Relaxed structures from a DFT study of Mg on Zn's site at the S core of the 30° Shockley partial in ZnS (F-43m)

They can include metastable forms and reference structures, such as a clean host or a free molecule. Learned potentials proposed many of the starting structures, and made any amorphous part.

The defect in the dipole's cell (MgS288Zn287, charge +3, net moment 1 μB), relaxed in r2SCAN:
576
Lattice="20.4859 -18.6917 0.9476 19.2474 18.6917 -1.1336 0 0 15.2456" pbc="T T T"
Zn 12.67 9.69 -0.462
Zn 25.896 9.753 -0.524
S 12.693 12.041 -0.46
S 25.895 12.073 -0.486
S 21.549 5.831 -0.362
Zn 17.116 6.589 -0.363
Zn 23.73 6.632 -0.421
S 17.1 8.924 -0.397
S 23.71 8.955 -0.439
Zn 19.301 9.709 -0.391
S 19.315 12.044 -0.371
Zn 14.911 12.803 -0.385
Zn 21.512 12.837 -0.399
Zn 21.612 3.505 -0.277
S 21.557 15.172 -0.328
Zn 17.179 15.936 -0.291
S 24.021 -0.4 -0.073
Zn 19.602 0.388 -0.091
Zn 26.153 0.442 -0.105
S 22.009 -3.502 0.092
Zn 17.571 -2.73 0.091
Zn 24.204 -2.738 0.113
S 15.382 -3.508 0.173
S 28.753 -3.44 0.217
Zn 28.74 -5.823 0.304
Zn 10.992 -2.701 0.294
S 13.258 -6.624 0.38
Zn 8.847 -5.863 0.55
Zn 30.993 -2.774 0.542
S 8.841 -3.545 0.623
S 35.446 -3.544 0.633
Zn 4.503 -2.715 0.752
S 31.183 -0.397 0.814
S 37.784 -0.415 0.776
Zn 9.053 0.374 0.787
Zn 35.611 0.381 0.812
S 4.598 -0.38 0.912
Zn 2.417 0.416 0.95
S 35.753 2.709 0.988
Zn 4.826 3.53 1.088
Zn 31.471 3.607 1.117
S 9.32 2.686 1.181
S 31.446 5.905 1.186
Zn 7.113 6.621 1.229
Zn 29.257 0.632 1.319
S 29.255 2.878 1.35
Zn 11.565 3.422 1.426
S 11.559 5.777 1.403
Zn 27.017 6.685 1.358
S 27.01 8.995 1.372
Zn 24.804 12.858 1.43
S 18.235 5.819 1.55
S 24.848 5.857 1.482
Zn 13.771 6.564 1.488
Zn 20.43 6.606 1.541
S 13.777 8.91 1.452
S 20.41 8.937 1.513
Zn 15.986 9.688 1.505
Zn 22.602 9.732 1.471
S 16.01 12.031 1.52
S 22.612 12.063 1.499
Zn 18.217 12.816 1.539
S 16.105 2.707 1.603
S 22.726 2.716 1.638
Zn 18.303 3.489 1.632
Zn 24.881 3.541 1.558
S 18.271 15.155 1.606
Zn 20.475 15.957 1.59
S 14.086 -0.402 1.836
S 20.713 -0.402 1.827
S 27.325 -0.381 1.826
Zn 16.276 0.383 1.801
Zn 22.886 0.393 1.812
S 23.092 -15.946 2.028
S 18.679 -3.507 2.004
S 25.361 -3.486 2.034
Zn 20.872 -2.734 1.982
Zn 18.711 -15.178 2.066
S 18.77 -12.848 2.132
S 25.379 -12.827 2.114
Zn 20.974 -12.056 2.103
S 20.994 -9.721 2.12
Zn 23.198 -8.944 2.123
S 23.192 -6.602 2.086
Zn 18.752 -5.84 2.089
Zn 25.396 -5.839 2.123
Zn 14.247 -2.729 2.062
Zn 27.57 -2.749 2.085
Zn 14.409 -12.031 2.219
S 27.624 -9.723 2.182
Zn 16.589 -8.94 2.17
S 16.553 -6.611 2.154
S 29.852 -6.606 2.228
S 12.065 -3.501 2.229
S 14.387 -9.712 2.262
Zn 29.839 -8.97 2.277
Zn 12.134 -5.829 2.273
Zn 9.966 -8.94 2.394
S 9.947 -6.622 2.443
Zn 32.077 -5.878 2.389
S 32.115 -3.518 2.45
Zn 34.355 -2.77 2.541
S 5.597 -3.501 2.642
Zn 7.794 -2.719 2.551
S 7.961 -0.386 2.714
S 34.489 -0.423 2.706
Zn 32.358 0.429 2.742
Zn 38.889 0.391 2.69
S 1.339 -0.396 2.845
Zn 5.757 0.416 2.79
Zn 34.7 3.521 2.902
S 5.944 2.743 2.991
S 32.485 2.739 3.005
Zn 8.177 3.502 3.053
S 8.219 5.839 3.144
Zn 30.348 6.68 3.106
Zn 28.117 3.641 3.268
S 28.14 5.93 3.252
Zn 10.447 6.57 3.294
S 10.458 8.926 3.25
Zn 25.892 9.749 3.287
S 25.886 12.07 3.33
S 12.744 2.689 3.387
S 14.903 5.807 3.409
Zn 17.11 6.585 3.447
Zn 23.725 6.63 3.39
S 17.098 8.921 3.414
S 23.706 8.953 3.373
Zn 12.671 9.688 3.351
Zn 19.299 9.708 3.419
S 12.694 12.04 3.352
S 19.318 12.044 3.44
Zn 14.912 12.801 3.426
Zn 21.515 12.839 3.412
S 26.004 2.748 3.467
Zn 14.957 3.476 3.481
Zn 21.604 3.501 3.534
S 21.543 5.827 3.45
S 21.57 15.174 3.483
Zn 17.181 15.935 3.517
S 19.422 2.707 3.552
S 17.39 -0.403 3.725
S 24.021 -0.403 3.727
Zn 13 0.395 3.72
Zn 19.582 0.381 3.711
Zn 26.152 0.441 3.701
Zn 22.001 -15.168 3.941
S 22.008 -3.505 3.893
Zn 17.552 -2.732 3.894
Zn 24.204 -2.74 3.919
S 19.792 -15.967 3.963
S 22.069 -12.834 4.005
Zn 17.686 -12.06 4.042
Zn 24.278 -12.051 4.02
S 24.308 -9.711 4.032
Zn 19.89 -8.95 4.024
S 19.869 -6.616 3.991
S 26.528 -6.588 4.04
Zn 22.067 -5.844 3.983
S 15.356 -3.505 3.974
S 28.753 -3.441 4.029
S 15.482 -12.848 4.107
S 17.689 -9.731 4.064
Zn 26.518 -8.942 4.08
Zn 15.438 -5.838 4.056
Zn 28.74 -5.824 4.116
Zn 13.278 -8.929 4.169
S 13.237 -6.601 4.179
Zn 11.012 -2.802 4.204
S 11.077 -9.7 4.287
S 11.025 -0.539 4.334
Zn 8.836 -5.875 4.363
S 8.831 -3.553 4.447
S 35.447 -3.545 4.443
Zn 30.993 -2.774 4.353
Zn 4.519 -2.714 4.566
S 31.182 -0.398 4.624
S 37.783 -0.415 4.582
Zn 35.611 0.382 4.622
S 4.662 -0.377 4.695
Zn 2.465 0.407 4.743
Zn 9.008 0.444 4.69
S 35.753 2.711 4.798
Zn 4.833 3.522 4.902
Zn 31.469 3.601 4.927
S 9.288 2.734 4.992
S 31.444 5.899 4.995
Zn 7.111 6.622 5.045
Zn 29.254 0.628 5.128
S 29.253 2.874 5.16
Zn 11.549 3.403 5.24
S 11.557 5.761 5.223
Zn 27.016 6.682 5.168
S 27.007 8.992 5.182
Zn 24.798 12.854 5.248
S 24.847 5.856 5.292
Zn 13.767 6.556 5.303
S 13.775 8.903 5.265
S 20.405 8.933 5.325
Zn 15.984 9.684 5.317
Zn 22.597 9.728 5.284
S 16.009 12.027 5.331
S 22.607 12.06 5.313
Zn 18.216 12.814 5.348
S 16.091 2.694 5.415
S 22.729 2.715 5.445
Zn 18.295 3.482 5.445
Zn 24.883 3.54 5.367
S 18.227 5.812 5.361
Zn 20.424 6.602 5.353
S 18.27 15.153 5.415
Zn 20.475 15.958 5.395
S 20.726 -0.406 5.616
S 27.321 -0.383 5.635
Zn 16.301 0.375 5.629
Zn 22.896 0.392 5.613
S 14.101 -0.42 5.721
S 23.102 -15.952 5.839
S 18.687 -3.514 5.793
S 25.358 -3.487 5.844
Zn 20.879 -2.737 5.783
Zn 18.713 -15.178 5.875
S 18.768 -12.847 5.942
S 25.381 -12.833 5.924
Zn 20.973 -12.056 5.913
S 20.991 -9.721 5.93
Zn 23.196 -8.944 5.933
S 16.56 -6.626 5.944
S 23.189 -6.602 5.897
Zn 18.756 -5.847 5.891
Zn 25.394 -5.84 5.934
Zn 14.277 -2.743 5.894
Zn 27.567 -2.75 5.896
Zn 14.411 -12.048 6.019
S 14.392 -9.733 6.047
S 27.623 -9.722 5.995
Zn 16.593 -8.954 5.972
S 29.852 -6.606 6.04
Zn 29.838 -8.97 6.089
Zn 12.143 -5.874 6.114
S 12.095 -3.537 6.143
Zn 9.965 -8.951 6.207
Zn 32.077 -5.879 6.2
S 9.946 -6.631 6.258
S 32.115 -3.519 6.261
Zn 34.354 -2.771 6.35
Zn 7.79 -2.734 6.378
S 5.592 -3.505 6.463
S 34.488 -0.423 6.515
Zn 38.896 0.391 6.49
S 1.348 -0.395 6.632
S 7.935 -0.394 6.578
Zn 5.737 0.414 6.625
Zn 32.356 0.427 6.552
Zn 34.699 3.52 6.712
S 5.936 2.742 6.815
S 32.484 2.738 6.816
Zn 8.161 3.511 6.893
Zn 30.345 6.665 6.917
S 8.215 5.843 6.964
Zn 28.115 3.634 7.079
S 28.136 5.923 7.063
Zn 10.443 6.569 7.108
S 10.456 8.924 7.062
Zn 25.891 9.745 7.098
S 25.885 12.065 7.143
S 12.713 2.614 7.22
S 14.891 5.78 7.222
Zn 23.727 6.629 7.2
S 17.091 8.91 7.226
S 23.705 8.952 7.183
Zn 12.669 9.687 7.161
Zn 19.292 9.701 7.231
S 12.693 12.038 7.162
Zn 14.91 12.8 7.236
Zn 21.507 12.835 7.225
S 26.002 2.745 7.278
Zn 14.942 3.447 7.299
Zn 21.615 3.506 7.342
S 21.546 5.83 7.259
Zn 17.099 6.573 7.26
S 19.31 12.038 7.251
S 21.553 15.17 7.293
Zn 17.179 15.936 7.325
S 19.435 2.71 7.358
S 17.466 -0.414 7.512
S 24.018 -0.402 7.538
Zn 19.64 0.388 7.511
Zn 26.15 0.439 7.512
Zn 22.002 -15.168 7.748
S 22.006 -3.503 7.702
Zn 17.597 -2.743 7.698
Zn 24.203 -2.74 7.73
Zn 13.128 0.376 7.687
S 19.793 -15.967 7.773
S 22.068 -12.834 7.815
Zn 24.278 -12.053 7.829
S 24.306 -9.711 7.843
Zn 19.886 -8.949 7.835
S 19.864 -6.613 7.802
Zn 22.064 -5.842 7.794
S 15.417 -3.549 7.765
S 28.752 -3.441 7.84
S 15.479 -12.849 7.918
Zn 17.683 -12.06 7.853
S 17.684 -9.731 7.876
Zn 26.517 -8.944 7.894
S 26.526 -6.588 7.852
Zn 15.466 -5.88 7.859
Zn 28.738 -5.824 7.927
Zn 13.294 -9.003 7.967
S 13.282 -6.688 7.966
S 11.076 -9.716 8.098
Zn 11.03 -2.928 8.119
Zn 8.837 -5.891 8.181
Zn 30.992 -2.775 8.164
S 8.827 -3.563 8.274
S 35.445 -3.546 8.253
Zn 4.498 -2.714 8.379
S 31.183 -0.399 8.437
S 37.783 -0.414 8.384
Zn 35.611 0.382 8.429
S 4.614 -0.379 8.505
Zn 2.432 0.411 8.548
Zn 8.848 0.419 8.565
S 35.751 2.712 8.609
Zn 4.824 3.527 8.723
Zn 31.468 3.597 8.739
S 10.997 -0.592 8.834
S 9.286 2.699 8.809
S 31.445 5.894 8.808
Zn 29.254 0.626 8.94
Zn 7.109 6.618 8.87
S 29.252 2.872 8.973
S 11.553 5.754 9.031
Zn 27.015 6.676 8.981
S 27.004 8.985 8.994
Zn 11.555 3.4 9.078
S 24.846 5.855 9.103
Zn 13.764 6.553 9.116
S 13.772 8.9 9.074
S 20.406 8.935 9.136
Zn 15.981 9.682 9.128
Zn 22.598 9.725 9.096
S 16.005 12.025 9.142
S 22.6 12.054 9.124
Zn 24.79 12.842 9.061
S 16.123 2.703 9.22
Zn 24.885 3.539 9.179
S 18.236 5.822 9.171
Zn 20.432 6.607 9.163
Zn 18.211 12.812 9.159
S 18.26 15.152 9.226
Zn 20.462 15.957 9.205
S 22.731 2.717 9.257
Zn 18.32 3.497 9.252
S 20.732 -0.4 9.442
S 27.319 -0.383 9.447
Zn 16.459 0.399 9.428
Zn 22.902 0.394 9.431
S 14.325 -0.469 9.478
S 18.697 -3.512 9.617
Zn 20.887 -2.732 9.599
S 23.093 -15.949 9.653
Zn 18.71 -15.176 9.683
S 25.377 -12.829 9.737
Zn 20.97 -12.054 9.722
S 20.988 -9.718 9.741
Zn 23.193 -8.943 9.743
S 23.186 -6.6 9.708
Zn 18.76 -5.846 9.708
Zn 25.391 -5.839 9.745
S 25.355 -3.486 9.656
Zn 14.367 -2.804 9.693
Zn 27.566 -2.75 9.707
S 18.765 -12.845 9.753
Zn 14.412 -12.056 9.838
S 27.622 -9.725 9.81
Zn 16.592 -8.959 9.79
S 16.565 -6.63 9.77
S 14.393 -9.742 9.876
Zn 29.836 -8.969 9.9
S 29.851 -6.605 9.851
Zn 12.188 -6.038 9.904
S 12.239 -3.734 9.881
Zn 9.961 -8.968 10.021
Zn 32.076 -5.879 10.011
S 9.951 -6.649 10.07
S 32.115 -3.519 10.073
Zn 34.355 -2.77 10.161
Zn 7.738 -2.735 10.191
S 5.559 -3.523 10.274
S 34.492 -0.423 10.326
Zn 38.877 0.393 10.3
S 1.324 -0.395 10.44
S 7.797 -0.423 10.422
Zn 5.658 0.425 10.449
Zn 32.358 0.427 10.365
Zn 34.699 3.519 10.526
S 5.93 2.746 10.632
S 32.484 2.737 10.629
Zn 8.18 3.476 10.731
Zn 30.346 6.665 10.731
S 8.218 5.821 10.779
S 11.165 -0.647 10.949
Zn 28.117 3.635 10.892
S 28.138 5.924 10.876
Zn 10.441 6.568 10.919
S 10.455 8.924 10.87
Zn 25.898 9.753 10.911
S 12.777 2.661 11.015
S 14.909 5.807 11.03
Zn 23.732 6.634 11.013
S 17.096 8.921 11.037
S 23.712 8.957 10.995
Zn 12.669 9.687 10.972
Zn 19.297 9.706 11.043
S 12.692 12.039 10.973
S 25.9 12.076 10.95
Zn 14.91 12.801 11.047
Zn 21.503 12.833 11.036
S 26.003 2.746 11.091
Zn 14.985 3.48 11.107
S 21.551 5.834 11.071
Zn 17.116 6.588 11.071
S 19.307 12.041 11.063
S 21.537 15.167 11.105
Zn 17.178 15.936 11.139
S 19.441 2.715 11.172
Zn 21.62 3.51 11.156
Zn 13.253 0.399 11.326
Zn 19.647 0.394 11.348
Zn 26.152 0.44 11.327
S 17.476 -0.405 11.37
S 24.02 -0.4 11.356
S 22.007 -3.501 11.521
Zn 17.611 -2.734 11.526
Zn 24.204 -2.738 11.544
S 19.784 -15.966 11.584
Zn 21.991 -15.163 11.558
S 22.063 -12.829 11.625
Zn 24.273 -12.048 11.64
Zn 19.886 -8.948 11.649
S 19.865 -6.612 11.62
Zn 22.065 -5.84 11.608
S 15.435 -3.542 11.614
S 15.479 -12.85 11.738
Zn 17.684 -12.06 11.668
S 17.685 -9.73 11.695
S 24.304 -9.707 11.653
Zn 26.515 -8.941 11.706
S 26.525 -6.586 11.663
Zn 15.469 -5.873 11.687
Zn 28.738 -5.823 11.738
S 28.751 -3.44 11.651
Zn 11.088 -2.97 11.721
Zn 13.298 -9.002 11.805
S 13.289 -6.689 11.823
S 11.079 -9.717 11.912
Zn 8.85 -5.858 11.992
Zn 30.992 -2.774 11.976
S 8.86 -3.52 12.065
S 35.445 -3.545 12.065
Zn 4.479 -2.718 12.189
S 31.183 -0.398 12.249
S 37.784 -0.414 12.203
Zn 35.611 0.382 12.245
S 4.55 -0.384 12.321
Mg 9.191 0.252 12.405
Zn 2.383 0.419 12.363
S 35.75 2.711 12.423
Zn 4.814 3.535 12.529
S 9.364 2.695 12.628
Zn 31.47 3.6 12.552
S 31.446 5.898 12.623
Zn 7.11 6.617 12.674
Zn 29.255 0.628 12.754
S 29.253 2.874 12.786
S 11.571 5.781 12.836
Zn 27.019 6.685 12.792
S 27.011 8.994 12.805
Zn 11.599 3.43 12.887
S 24.85 5.859 12.916
Zn 13.779 6.57 12.926
S 13.779 8.914 12.885
S 20.407 8.935 12.947
Zn 15.987 9.69 12.94
Zn 22.599 9.725 12.906
S 22.601 12.054 12.932
Zn 24.792 12.839 12.867
S 16.118 2.707 13.035
Zn 24.886 3.543 12.992
S 18.238 5.821 12.983
Zn 20.432 6.606 12.976
S 16.008 12.032 12.955
Zn 18.214 12.816 12.973
S 18.263 15.155 13.041
Zn 20.465 15.959 13.024
S 22.732 2.719 13.071
Zn 18.315 3.493 13.065
Zn 16.342 0.388 13.245
S 14.165 -0.418 13.282
S 20.735 -0.4 13.271
S 27.322 -0.382 13.261
Zn 22.903 0.397 13.25
S 18.698 -3.509 13.446
Zn 20.887 -2.732 13.42
S 23.081 -15.944 13.462
Zn 18.708 -15.175 13.498
S 25.374 -12.823 13.547
Zn 20.971 -12.054 13.536
S 23.188 -6.599 13.521
Zn 18.76 -5.842 13.527
S 25.357 -3.484 13.469
Zn 14.306 -2.749 13.49
Zn 27.567 -2.749 13.519
S 18.766 -12.845 13.567
S 20.989 -9.718 13.554
S 27.623 -9.726 13.618
Zn 16.593 -8.951 13.61
Zn 23.194 -8.942 13.557
S 16.565 -6.623 13.597
Zn 25.392 -5.837 13.557
Zn 14.413 -12.051 13.658
S 14.396 -9.736 13.708
Zn 29.837 -8.969 13.71
S 29.852 -6.605 13.661
Zn 12.166 -5.896 13.714
S 12.146 -3.576 13.664
Zn 9.968 -8.945 13.827
Zn 32.077 -5.879 13.822
S 9.959 -6.627 13.875
S 32.115 -3.519 13.884
Zn 34.355 -2.771 13.974
Zn 7.737 -2.73 14.016
S 5.557 -3.527 14.072
S 34.491 -0.423 14.139
Zn 38.879 0.392 14.123
S 7.72 -0.421 14.211
Zn 5.608 0.441 14.233
Zn 32.359 0.428 14.177
S 1.329 -0.394 14.277
Zn 34.7 3.522 14.341
S 32.485 2.739 14.442
S 5.931 2.754 14.428
Zn 8.194 3.476 14.507
Zn 30.348 6.679 14.541
S 8.221 5.823 14.581
Zn 28.117 3.641 14.703
S 28.14 5.931 14.687
Zn 10.445 6.571 14.723
S 10.457 8.927 14.681
S 12.769 2.689 14.827
S 14.911 5.811 14.842
S 10.868 -0.495 14.891
S 26.004 2.749 14.903
Zn 14.972 3.478 14.92
S 19.432 2.712 14.986
Zn 12.963 0.373 15.144
S 17.42 -0.401 15.173
S 19.786 -15.967 15.397
Zn 21.992 -15.164 15.373
S 22.066 -12.831 15.438
S 19.867 -6.612 15.435
Zn 22.067 -5.841 15.422
Zn 17.685 -12.058 15.481
Zn 24.275 -12.049 15.454
S 17.688 -9.728 15.51
S 24.307 -9.708 15.465
Zn 19.889 -8.947 15.463
Zn 26.518 -8.941 15.514
S 26.528 -6.586 15.473
Zn 15.449 -5.839 15.496
S 15.481 -12.847 15.554
Zn 13.285 -8.947 15.612
S 11.078 -9.702 15.722
